crystal  space group  system  measured  method  result
Fe3GaN  Pm-3m, #221  -  -  PET-OMat-S (machine-learned potential)  volume per atom 10.3 Å3/atom
MoGeC2  P3m1, #156  uniaxial [0001] strain of +1.5%  -  PBEsol  lattice parameter a 3.174 Å; unit-cell edge length c 11.31 Å; theoretical density 6.482 g/cc; mean NN distance 1.984 Å; shortest bond length from Mo to its first coordination sphere 1.991 Å; longest Mo bond length in the first coordination shell 2.091 Å
zinc-blende boron phosphide  -  -  band gap 2.1 eV (indirect)  GW (G0W0@PBE)  computed VBM–CBM gap 1.90 eV
PbCr2GeO6  P4mm  -  -  LAK  total magnetic moment per atom 0.40 μB per atom